First-principles data

formula & case & theory & remark & calculated mean energy of the lowest minority-spin Ge p level in the gap (above the valence band edge) [eV] & calculated bottom of the lowest minority-spin Ge p level in the gap (above the valence band edge) [eV] & calculated top of the lowest minority-spin Ge p level in the gap (above the valence band edge) [eV] & filling of the lowest minority-spin Ge p level in the gap [%] & share on Ge of the lowest minority-spin Ge p level in the gap [%] \\
\hline
GaN (P63mc) with Ge on 6.25% of the N sites (2.7×10²¹ cm⁻³) & periodic array of neutral dopants, at the undoped r2SCAN lattice, no spin-orbit coupling & LAK on r²SCAN geometries & not checked against measurements; the valence band edge is ill-defined & 0.63 & -0.18 & 1.12 & 100 & 31 \\